Relaxed structures from a DFT study of Nb on Al's site at the 1/2⟨110⟩ edge dislocation in Al (Fm-3m)

They can include metastable forms and reference structures, such as a clean host or a free molecule. Learned potentials proposed many of the starting structures, and made any amorphous part.

The defect in the dipole's cell (Al743Nb), relaxed in PBEsol with the first 502 atoms held:
744
Lattice="44.2214 0 0 0.0733 27.8419 2.4589 0 0 9.8355" pbc="T T T"
Al 5.705 1.381 0.748
Al 17.616 1.38 0.744
Al 8.663 1.494 0.717
Al 11.652 1.538 0.703
Al 14.649 1.497 0.713
Al 26.454 0.918 0.82
Al 23.516 1.069 0.798
Al 2.763 1.239 0.775
Al 20.571 1.227 0.774
Al 23.913 7.932 0.781
Al 21.132 8.079 0.795
Al 18.395 8.247 0.841
Al 4.997 8.258 0.827
Al 7.69 8.405 0.917
Al 15.707 8.394 0.939
Al 10.361 8.413 1.019
Al 13.035 8.398 1.031
Al 7.086 3.719 1.524
Al 16.238 3.718 1.517
Al 10.112 3.793 1.476
Al 13.195 3.79 1.47
Al 25.085 3.265 1.61
Al 22.164 3.411 1.589
Al 4.118 3.578 1.564
Al 19.221 3.568 1.561
Al 25.406 10.202 1.598
Al 22.637 10.352 1.61
Al 3.505 10.539 1.625
Al 19.889 10.521 1.634
Al 28.343 17.11 1.567
Al 25.61 17.272 1.602
Al 22.864 17.443 1.628
Al 0.529 17.454 1.637
Al 3.306 17.599 1.646
Al 20.097 17.596 1.641
Al 6.101 17.719 1.649
Al 17.312 17.719 1.646
Al 8.904 17.8 1.65
Al 11.71 17.828 1.65
Al 14.514 17.8 1.649
Al 6.241 10.697 1.658
Al 17.155 10.689 1.668
Al 8.977 10.79 1.696
Al 11.7 10.8 1.716
Al 14.421 10.78 1.704
Al 11.655 6.036 2.095
Al 8.524 6.027 2.199
Al 14.783 6.018 2.173
Al 32.456 19.421 2.204
Al 35.13 19.397 2.23
Al 5.454 5.922 2.335
Al 17.883 5.912 2.322
Al 29.784 19.413 2.287
Al 37.802 19.424 2.337
Al 23.745 5.62 2.411
Al 20.845 5.761 2.386
Al 24.095 12.63 2.425
Al 21.346 12.799 2.448
Al 27.1 19.546 2.389
Al 40.5 19.578 2.42
Al 24.37 19.717 2.442
Al 1.468 26.739 2.443
Al 22.008 26.727 2.445
Al 4.394 26.88 2.424
Al 19.069 26.879 2.423
Al 7.321 27.003 2.404
Al 16.133 27.007 2.401
Al 4.802 12.976 2.467
Al 18.598 12.964 2.473
Al 7.563 13.094 2.491
Al 10.326 13.146 2.512
Al 13.083 13.143 2.515
Al 15.841 13.085 2.497
Al 43.249 19.729 2.456
Al 1.818 19.867 2.466
Al 21.592 19.866 2.459
Al 4.633 19.992 2.464
Al 18.784 19.995 2.46
Al 7.463 20.091 2.46
Al 10.297 20.148 2.455
Al 13.13 20.15 2.454
Al 15.961 20.096 2.456
Al 27.911 26.417 2.5
Al 24.955 26.569 2.469
Al 22.045 1.147 3.245
Al 4.233 1.311 3.221
Al 19.095 1.305 3.219
Al 7.181 1.444 3.191
Al 16.135 1.446 3.186
Al 10.153 1.526 3.166
Al 13.155 1.528 3.164
Al 22.517 8.003 3.244
Al 25.527 14.91 3.235
Al 24.986 0.992 3.268
Al 19.757 8.16 3.271
Al 6.349 8.34 3.325
Al 17.047 8.333 3.343
Al 22.78 15.08 3.26
Al 20.027 15.244 3.281
Al 3.373 15.255 3.282
Al 6.145 15.385 3.292
Al 17.263 15.379 3.293
Al 8.927 15.467 3.3
Al 11.709 15.494 3.305
Al 14.488 15.464 3.302
Al 26.151 21.96 3.344
Al 41.551 21.98 3.324
Al 0.233 22.114 3.297
Al 23.22 22.108 3.301
Al 3.112 22.243 3.283
Al 20.329 22.245 3.282
Al 5.983 22.359 3.272
Al 8.851 22.444 3.263
Al 14.583 22.448 3.261
Al 17.453 22.364 3.269
Al 11.717 22.477 3.258
Al 9.027 8.428 3.433
Al 38.572 21.845 3.403
Al 11.697 8.394 3.499
Al 14.37 8.41 3.452
Al 29.195 21.825 3.464
Al 32.335 21.783 3.596
Al 35.453 21.777 3.557
Al 11.652 3.796 3.923
Al 20.697 3.488 4.035
Al 17.735 3.647 4
Al 5.596 3.651 4.005
Al 8.59 3.769 3.958
Al 14.726 3.768 3.95
Al 29.711 17.058 4.007
Al 26.977 17.185 4.044
Al 23.627 3.337 4.059
Al 24.019 10.274 4.062
Al 21.261 10.434 4.079
Al 4.874 10.62 4.099
Al 18.521 10.609 4.109
Al 15.787 10.747 4.146
Al 7.609 10.757 4.136
Al 24.239 17.359 4.075
Al 43.371 17.377 4.088
Al 1.915 17.529 4.102
Al 21.483 17.522 4.095
Al 4.702 17.663 4.107
Al 18.706 17.662 4.103
Al 7.502 17.765 4.108
Al 10.307 17.821 4.109
Al 13.113 17.821 4.108
Al 15.914 17.766 4.107
Al 39.931 24.183 4.148
Al 24.828 24.307 4.126
Al 42.873 24.327 4.119
Al 1.567 24.467 4.101
Al 21.895 24.46 4.102
Al 4.472 24.598 4.084
Al 18.979 24.6 4.082
Al 7.372 24.71 4.068
Al 16.072 24.715 4.065
Al 10.271 24.779 4.057
Al 13.17 24.782 4.056
Al 10.341 10.801 4.169
Al 13.059 10.794 4.173
Al 30.812 24.04 4.214
Al 33.891 24.019 4.233
Al 27.795 24.149 4.164
Al 36.945 24.056 4.194
Al 10.096 6.039 4.586
Al 13.213 6.032 4.57
Al 6.968 5.985 4.738
Al 16.353 5.978 4.715
Al 31.12 19.407 4.694
Al 33.794 19.418 4.661
Al 36.464 19.389 4.739
Al 19.376 5.836 4.822
Al 3.973 5.853 4.828
Al 28.445 19.463 4.802
Al 39.144 19.496 4.844
Al 11.724 27.094 4.846
Al 25.187 5.554 4.878
Al 22.299 5.689 4.859
Al 25.473 12.552 4.875
Al 22.72 12.714 4.894
Al 3.424 12.899 4.914
Al 19.973 12.884 4.919
Al 6.181 13.042 4.938
Al 17.221 13.032 4.944
Al 25.742 19.634 4.881
Al 41.868 19.656 4.902
Al 0.419 19.799 4.922
Al 22.986 19.793 4.912
Al 3.223 19.931 4.925
Al 20.191 19.933 4.919
Al 6.047 20.046 4.921
Al 17.374 20.05 4.917
Al 8.88 20.126 4.916
Al 14.546 20.129 4.914
Al 11.713 20.156 4.913
Al 26.432 26.49 4.943
Al 23.481 26.648 4.915
Al 44.226 26.667 4.911
Al 2.931 26.811 4.892
Al 20.538 26.804 4.893
Al 5.857 26.946 4.872
Al 17.601 26.947 4.871
Al 8.787 27.05 4.854
Al 14.664 27.054 4.852
Al 8.945 13.128 4.961
Al 14.462 13.121 4.967
Al 11.705 13.151 4.976
Al 29.393 26.355 4.975
Al 8.663 1.494 5.635
Al 11.652 1.538 5.621
Al 14.649 1.497 5.631
Al 26.454 0.919 5.738
Al 23.516 1.069 5.716
Al 2.763 1.239 5.692
Al 20.571 1.227 5.692
Al 5.705 1.381 5.666
Al 17.616 1.38 5.662
Al 23.913 7.932 5.698
Al 21.132 8.079 5.712
Al 4.997 8.258 5.745
Al 26.903 14.833 5.681
Al 24.154 14.994 5.707
Al 1.99 15.178 5.734
Al 21.405 15.164 5.73
Al 4.758 15.325 5.746
Al 18.647 15.317 5.747
Al 1.674 22.179 5.749
Al 21.772 22.178 5.749
Al 4.548 22.304 5.736
Al 18.89 22.308 5.734
Al 7.418 22.407 5.726
Al 16.018 22.412 5.723
Al 10.284 22.468 5.719
Al 13.15 22.47 5.718
Al 18.395 8.247 5.759
Al 7.69 8.405 5.835
Al 7.536 15.433 5.756
Al 15.876 15.428 5.757
Al 10.318 15.488 5.762
Al 13.099 15.486 5.763
Al 27.652 21.885 5.85
Al 40.076 21.911 5.812
Al 24.678 22.036 5.776
Al 43.008 22.048 5.767
Al 10.361 8.413 5.937
Al 13.035 8.397 5.948
Al 15.707 8.394 5.856
Al 37.025 21.797 5.938
Al 30.769 21.792 6.005
Al 33.892 21.778 6.059
Al 7.086 3.719 6.442
Al 16.238 3.718 6.435
Al 10.112 3.792 6.393
Al 13.195 3.789 6.388
Al 25.085 3.265 6.528
Al 22.164 3.411 6.507
Al 4.118 3.578 6.481
Al 19.221 3.568 6.479
Al 25.406 10.202 6.516
Al 22.637 10.352 6.528
Al 3.505 10.539 6.543
Al 28.343 17.11 6.485
Al 25.61 17.272 6.52
Al 22.864 17.443 6.545
Al 20.435 24.532 6.55
Al 5.922 24.658 6.534
Al 17.525 24.662 6.532
Al 8.822 24.752 6.52
Al 11.72 24.79 6.514
Al 14.621 24.756 6.518
Al 19.889 10.521 6.552
Al 6.241 10.697 6.576
Al 17.155 10.689 6.586
Al 8.977 10.79 6.614
Al 11.7 10.8 6.634
Al 14.421 10.78 6.622
Al 0.529 17.454 6.555
Al 3.306 17.599 6.564
Al 20.097 17.596 6.559
Al 6.101 17.719 6.567
Al 17.312 17.719 6.564
Al 8.904 17.8 6.567
Al 11.71 17.828 6.567
Al 14.514 17.8 6.566
Al 29.296 24.082 6.648
Al 38.444 24.113 6.628
Al 26.307 24.227 6.601
Al 41.407 24.255 6.591
Al 0.112 24.398 6.568
Al 23.359 24.385 6.572
Al 3.02 24.534 6.551
Al 32.348 24.023 6.691
Al 35.428 24.026 6.677
Al 11.655 6.036 7.013
Al 8.525 6.027 7.116
Al 14.782 6.018 7.09
Al 32.456 19.421 7.122
Al 35.13 19.397 7.148
Al 17.883 5.912 7.24
Al 29.784 19.413 7.205
Al 23.745 5.62 7.328
Al 20.845 5.761 7.304
Al 5.454 5.922 7.253
Al 24.095 12.63 7.343
Al 37.801 19.424 7.254
Al 27.1 19.546 7.307
Al 40.499 19.578 7.338
Al 4.394 26.88 7.342
Al 19.069 26.879 7.341
Al 7.321 27.003 7.321
Al 16.133 27.007 7.319
Al 10.255 27.081 7.307
Al 13.195 27.084 7.307
Al 21.346 12.799 7.365
Al 4.802 12.976 7.385
Al 18.598 12.964 7.391
Al 7.563 13.094 7.408
Al 10.326 13.146 7.43
Al 13.083 13.143 7.433
Al 15.841 13.085 7.415
Al 24.37 19.717 7.36
Al 43.249 19.729 7.374
Al 1.818 19.867 7.383
Al 21.592 19.866 7.376
Al 4.633 19.992 7.382
Al 18.784 19.995 7.377
Al 7.463 20.091 7.377
Al 10.297 20.148 7.373
Al 13.13 20.15 7.372
Al 15.961 20.096 7.374
Al 27.911 26.417 7.418
Al 24.955 26.569 7.387
Al 1.468 26.739 7.361
Al 22.008 26.727 7.363
Al 4.233 1.311 8.139
Al 19.095 1.305 8.136
Al 7.181 1.444 8.108
Al 16.135 1.446 8.104
Al 10.153 1.526 8.083
Al 13.154 1.528 8.081
Al 24.986 0.992 8.185
Al 22.045 1.147 8.163
Al 22.518 8.003 8.161
Al 19.757 8.159 8.188
Al 6.349 8.34 8.242
Al 25.527 14.91 8.153
Al 22.78 15.08 8.178
Al 20.027 15.244 8.198
Al 3.373 15.255 8.199
Al 6.145 15.385 8.21
Al 17.263 15.379 8.211
Al 8.927 15.467 8.218
Al 11.709 15.494 8.223
Al 14.488 15.464 8.22
Al 41.551 21.98 8.242
Al 0.233 22.114 8.215
Al 23.22 22.108 8.219
Al 3.112 22.243 8.201
Al 20.329 22.245 8.2
Al 5.983 22.359 8.19
Al 8.851 22.444 8.18
Al 14.583 22.448 8.178
Al 17.453 22.364 8.187
Al 11.717 22.477 8.176
Al 17.047 8.334 8.26
Al 38.571 21.845 8.321
Al 26.151 21.96 8.262
Al 9.026 8.428 8.35
Al 11.697 8.394 8.416
Al 14.37 8.41 8.369
Al 29.195 21.825 8.382
Al 32.335 21.783 8.514
Al 35.454 21.777 8.475
Al 11.652 3.796 8.841
Al 17.735 3.647 8.917
Al 5.597 3.651 8.922
Al 8.59 3.769 8.875
Al 14.726 3.768 8.867
Al 29.711 17.058 8.924
Al 23.627 3.337 8.976
Al 20.697 3.488 8.953
Al 24.019 10.274 8.979
Al 21.261 10.434 8.996
Al 4.874 10.62 9.017
Al 18.522 10.609 9.026
Al 26.977 17.185 8.961
Al 24.239 17.359 8.993
Al 43.371 17.377 9.005
Al 1.915 17.529 9.019
Al 21.483 17.522 9.012
Al 4.702 17.663 9.024
Al 18.706 17.662 9.021
Al 7.502 17.765 9.025
Al 10.307 17.821 9.026
Al 13.113 17.821 9.025
Al 15.914 17.766 9.024
Al 24.828 24.307 9.044
Al 42.874 24.327 9.037
Al 1.567 24.467 9.018
Al 21.895 24.46 9.019
Al 4.472 24.598 9.001
Al 18.979 24.6 8.999
Al 7.372 24.71 8.985
Al 16.072 24.715 8.983
Al 10.271 24.779 8.975
Al 13.17 24.782 8.974
Al 15.787 10.747 9.063
Al 7.609 10.757 9.053
Al 10.341 10.801 9.086
Al 13.059 10.794 9.09
Al 30.812 24.04 9.132
Al 27.795 24.149 9.081
Al 36.945 24.057 9.111
Al 39.931 24.182 9.066
Al 33.891 24.019 9.151
Al 10.095 6.039 9.503
Al 13.213 6.032 9.488
Al 16.352 5.978 9.631
Al 31.12 19.407 9.612
Al 33.794 19.418 9.578
Al 19.376 5.836 9.739
Al 3.973 5.853 9.745
Al 6.968 5.985 9.654
Al 36.464 19.389 9.656
Al 28.445 19.463 9.719
Al 25.187 5.554 9.795
Al 22.299 5.689 9.777
Al 25.473 12.552 9.792
Al 22.72 12.714 9.812
Al 3.424 12.899 9.832
Al 19.973 12.884 9.837
Al 39.145 19.496 9.761
Al 25.742 19.634 9.798
Al 41.868 19.656 9.819
Al 0.419 19.799 9.839
Al 22.986 19.793 9.829
Al 3.223 19.932 9.842
Al 20.191 19.933 9.836
Al 6.047 20.046 9.838
Al 17.374 20.05 9.834
Al 8.88 20.126 9.833
Al 14.546 20.129 9.831
Al 11.713 20.156 9.83
Al 23.481 26.648 9.833
Al 44.226 26.667 9.828
Al 2.931 26.811 9.81
Al 20.538 26.804 9.81
Al 5.857 26.946 9.79
Al 17.601 26.948 9.788
Al 8.787 27.05 9.771
Al 11.724 27.094 9.764
Al 14.664 27.054 9.77
Al 6.181 13.042 9.855
Al 17.221 13.032 9.861
Al 8.945 13.128 9.878
Al 14.462 13.122 9.884
Al 11.705 13.151 9.893
Al 29.393 26.355 9.893
Al 26.432 26.49 9.86
Al 26.903 14.833 10.599
Al 24.154 14.994 10.624
Al 21.405 15.164 10.648
Al 7.418 22.407 10.643
Al 16.018 22.412 10.64
Al 10.284 22.468 10.636
Al 13.15 22.47 10.635
Al 1.99 15.178 10.651
Al 4.758 15.325 10.664
Al 18.647 15.317 10.664
Al 7.536 15.433 10.673
Al 15.876 15.428 10.674
Al 10.318 15.488 10.68
Al 13.099 15.486 10.681
Al 40.076 21.911 10.729
Al 24.677 22.036 10.693
Al 43.008 22.048 10.684
Al 1.674 22.179 10.666
Al 21.772 22.178 10.667
Al 4.548 22.304 10.654
Al 18.89 22.308 10.651
Al 27.652 21.885 10.767
Al 30.769 21.792 10.922
Al 37.025 21.797 10.855
Al 33.892 21.778 10.976
Al 17.525 24.662 11.449
Al 8.822 24.751 11.437
Al 11.72 24.79 11.431
Al 14.621 24.756 11.435
Al 38.444 24.113 11.545
Al 26.307 24.227 11.519
Al 41.407 24.255 11.508
Al 0.112 24.398 11.485
Al 23.359 24.385 11.489
Al 3.02 24.534 11.468
Al 20.435 24.532 11.468
Al 5.922 24.658 11.452
Al 32.348 24.023 11.608
Al 35.428 24.026 11.594
Al 29.296 24.082 11.565
Al 10.255 27.081 12.225
Al 13.195 27.084 12.224
Al 35.27 0.746 0.85
Al 29.392 0.797 0.841
Al 38.198 0.832 0.835
Al 41.127 0.954 0.816
Al 44.054 1.096 0.795
Al 29.554 7.709 0.785
Al 32.394 7.679 0.793
Al 35.223 7.67 0.808
Al 38.037 7.727 0.801
Al 26.726 7.805 0.781
Al 40.861 7.849 0.78
Al 43.684 7.964 0.774
Al 2.252 8.104 0.786
Al 32.331 0.73 0.855
Al 31.077 17.032 1.534
Al 33.796 17.018 1.522
Al 36.522 17.032 1.548
Al 33.795 3.029 1.646
Al 27.993 3.14 1.628
Al 30.9 3.056 1.638
Al 36.697 3.096 1.627
Al 39.599 3.175 1.624
Al 42.498 3.302 1.603
Al 1.19 3.436 1.588
Al 30.98 10.018 1.583
Al 33.765 10.013 1.577
Al 36.601 9.996 1.612
Al 28.193 10.082 1.593
Al 39.435 10.135 1.578
Al 42.209 10.242 1.588
Al 0.753 10.378 1.604
Al 39.257 17.139 1.585
Al 41.996 17.299 1.619
Al 29.499 5.394 2.435
Al 35.246 5.374 2.443
Al 38.083 5.434 2.433
Al 26.626 5.492 2.426
Al 40.955 5.53 2.431
Al 43.842 5.653 2.407
Al 2.512 5.784 2.388
Al 32.393 12.338 2.389
Al 35.183 12.31 2.392
Al 29.623 12.38 2.398
Al 37.97 12.37 2.402
Al 26.854 12.482 2.41
Al 40.754 12.517 2.41
Al 43.513 12.659 2.426
Al 2.048 12.819 2.446
Al 32.38 5.35 2.45
Al 30.881 26.308 2.529
Al 33.88 26.278 2.539
Al 36.864 26.331 2.523
Al 39.819 26.451 2.492
Al 42.76 26.594 2.463
Al 1.298 1.166 3.244
Al 30.963 7.68 3.244
Al 33.819 7.66 3.245
Nb 36.631 7.696 3.243
Al 28.137 7.753 3.241
Al 39.44 7.779 3.237
Al 25.316 7.866 3.239
Al 42.285 7.9 3.233
Al 0.864 8.034 3.237
Al 31.039 14.69 3.189
Al 33.799 14.661 3.183
Al 36.558 14.668 3.201
Al 28.279 14.769 3.211
Al 39.318 14.786 3.222
Al 42.077 14.938 3.247
Al 30.857 0.75 3.304
Al 33.804 0.728 3.31
Al 36.735 0.8 3.3
Al 27.921 0.852 3.289
Al 39.662 0.892 3.281
Al 42.595 1.021 3.26
Al 3.632 8.179 3.261
Al 0.612 15.099 3.267
Al 2.65 3.506 4.035
Al 29.594 10.04 4.05
Al 32.404 9.99 4.038
Al 35.209 9.98 4.047
Al 37.991 10.034 4.044
Al 40.788 10.162 4.04
Al 32.439 17.017 3.983
Al 35.159 17.013 3.989
Al 37.887 17.07 4.024
Al 32.334 3.022 4.103
Al 29.445 3.087 4.094
Al 35.244 3.062 4.101
Al 38.153 3.136 4.091
Al 26.54 3.2 4.078
Al 41.064 3.225 4.074
Al 43.956 3.364 4.055
Al 26.798 10.138 4.054
Al 43.584 10.303 4.058
Al 2.129 10.458 4.073
Al 40.623 17.213 4.063
Al 33.795 12.322 4.849
Al 33.76 5.317 4.911
Al 28.062 5.441 4.891
Al 30.918 5.354 4.904
Al 36.665 5.399 4.876
Al 39.57 5.449 4.896
Al 42.417 5.581 4.879
Al 1.063 5.721 4.857
Al 31.017 12.342 4.855
Al 36.579 12.329 4.863
Al 28.239 12.422 4.862
Al 39.36 12.445 4.864
Al 42.128 12.576 4.878
Al 0.67 12.737 4.894
Al 41.291 26.523 4.935
Al 32.379 26.284 4.996
Al 35.38 26.3 4.99
Al 38.341 26.39 4.965
Al 32.42 14.668 5.639
Al 35.178 14.667 5.646
Al 38.2 0.825 5.746
Al 41.133 0.949 5.731
Al 44.058 1.091 5.713
Al 29.554 7.713 5.703
Al 32.393 7.652 5.699
Al 35.221 7.676 5.683
Al 38.04 7.735 5.677
Al 26.726 7.806 5.699
Al 40.863 7.824 5.687
Al 43.684 7.968 5.692
Al 2.251 8.105 5.704
Al 29.661 14.718 5.656
Al 37.937 14.73 5.668
Al 40.697 14.854 5.691
Al 43.452 15.015 5.714
Al 32.327 0.724 5.769
Al 35.271 0.74 5.762
Al 29.389 0.792 5.759
Al 33.797 17.014 6.439
Al 27.99 3.138 6.545
Al 36.696 3.063 6.543
Al 39.611 3.16 6.541
Al 42.513 3.29 6.529
Al 1.193 3.435 6.504
Al 31.008 10.002 6.499
Al 33.817 9.985 6.506
Al 28.197 10.083 6.509
Al 39.384 10.105 6.504
Al 42.181 10.224 6.499
Al 0.747 10.38 6.521
Al 31.078 17.031 6.45
Al 36.521 17.032 6.463
Al 39.256 17.134 6.502
Al 41.995 17.297 6.536
Al 30.886 3.044 6.565
Al 33.787 3.015 6.563
Al 36.603 10.044 6.565
Al 35.222 5.348 7.317
Al 38.106 5.413 7.309
Al 26.623 5.493 7.343
Al 40.982 5.52 7.349
Al 43.844 5.652 7.327
Al 2.515 5.785 7.303
Al 32.404 12.326 7.306
Al 35.186 12.344 7.324
Al 29.625 12.375 7.314
Al 37.969 12.403 7.331
Al 26.854 12.482 7.328
Al 40.746 12.507 7.326
Al 43.513 12.655 7.341
Al 32.352 5.337 7.372
Al 29.496 5.394 7.358
Al 2.049 12.819 7.362
Al 30.88 26.307 7.446
Al 36.864 26.336 7.436
Al 39.82 26.45 7.407
Al 42.76 26.594 7.379
Al 33.881 26.278 7.455
Al 42.282 7.9 8.15
Al 31.039 14.689 8.104
Al 33.798 14.669 8.097
Al 36.557 14.695 8.12
Al 28.279 14.768 8.126
Al 39.319 14.792 8.137
Al 30.859 0.75 8.227
Al 33.799 0.721 8.231
Al 36.736 0.775 8.215
Al 27.923 0.853 8.21
Al 39.666 0.882 8.202
Al 42.592 1.021 8.183
Al 1.298 1.167 8.163
Al 30.968 7.682 8.164
Al 33.795 7.662 8.165
Al 36.631 7.696 8.16
Al 28.135 7.754 8.159
Al 39.466 7.783 8.152
Al 25.317 7.866 8.156
Al 0.865 8.034 8.155
Al 3.631 8.179 8.178
Al 42.077 14.937 8.16
Al 0.611 15.098 8.181
Al 32.44 17.021 8.9
Al 35.158 17.015 8.906
Al 37.889 17.07 8.942
Al 32.346 3.033 9.026
Al 35.245 3.033 9.003
Al 29.445 3.092 9.015
Al 38.15 3.108 8.99
Al 26.54 3.2 8.996
Al 41.049 3.234 8.995
Al 43.956 3.369 8.975
Al 2.651 3.507 8.953
Al 29.59 10.042 8.966
Al 32.383 10 8.955
Al 35.193 10.005 9.003
Al 26.796 10.138 8.973
Al 38.01 10.065 9.004
Al 40.812 10.175 8.956
Al 43.589 10.306 8.97
Al 2.132 10.458 8.991
Al 40.624 17.216 8.979
Al 33.82 5.345 9.822
Al 28.065 5.439 9.809
Al 30.949 5.37 9.829
Al 36.663 5.358 9.751
Al 39.509 5.473 9.804
Al 42.387 5.596 9.801
Al 1.061 5.719 9.776
Al 33.786 12.336 9.765
Al 28.234 12.425 9.78
Al 31.004 12.353 9.765
Al 36.577 12.368 9.786
Al 39.365 12.459 9.78
Al 42.139 12.589 9.789
Al 0.675 12.74 9.811
Al 32.377 26.281 9.913
Al 35.377 26.298 9.91
Al 38.345 26.386 9.883
Al 41.292 26.52 9.852
Al 29.658 14.721 10.574
Al 32.417 14.673 10.558
Al 35.177 14.677 10.57
Al 37.938 14.737 10.591
Al 40.7 14.861 10.61
Al 43.456 15.019 10.632
